Simulation summary

(0001) face of alpha-quartz SiO2 bearing 9.7 fluorine atoms per square nanometer, etch step (*O)SiF3 + CH3F(g) → *OCH3 + SiF4(g) (CH3F breaking the last Si-O back bond; once the site has reacted with 1 HF), supercell cross-section 1.44 nm² | RPBE//r²SCAN+rVV10 (remark: r2SCAN+rVV10 missed its lab check on barriers; a barrierless path may exist; a higher saddle may lie on the way; other bonds change too; the saddle covers only a later part of the step; the saddle covers only part of the step) | activation energy of the reverse reaction starting from the adsorbed products 3.84 eV